crystal	symmetry	system	functional	remark	specific surface energy [J/m^2]
Au-Ag compound AuAg	P6̄m2	(112̄0) face, 5.7 Å thick	EAM (force field)	-	1.1
K-In-Ga compound KIn₂Ga₂	I4/mmm	(1 0 0) face, 4.6 Å thick	PBE	doubtful: it includes the strain energy of another functional's geometry	0.4
L10 NiFe (1 1 0) surface	P4/mmm	10.5 Å thick	PBEsol	-	2.8
ordered Zr₀.₅Ti₀.₅C (112̄0) surface	R3̄m	4.8 Å thick	PBE	-	3.3
GaAlNAs	P3m1	(11-20) surface, 10.6 Å film	PET-OMat-S (machine-learned potential)	-	-0.2
BaHgPb	C2/m	(001) surface, 12.2 Å film	PET-OMAD-S (machine-learned potential)	-	0.4
YScInN3	I4mm	(110) surface, 7.0 Å film	r2SCAN	-	1.0
Th3B2C3	P2/m	(110) surface, 5.2 Å film	r2SCAN	doubtful: it includes the strain energy of another functional's geometry	1.0
Pd-Au compound PdAu	P4/nmm	(1 0 0) face, 7.2 Å thick	r2SCAN	doubtful: it includes the strain energy of another functional's geometry	1.5
Ti-Al compound TiAl₄	Immm	(0 0 1) face, 21.1 Å thick	EAM (force field)	-	1.0
InBP₂ (112̄0) surface	R3m	3.7 Å thick	RPBE	doubtful: it includes the strain energy of another functional's geometry	0.0
rock-salt zirconium mononitride (0 0 1) surface	Fm3̄m	18.2 Å thick	PBEsol	-	1.6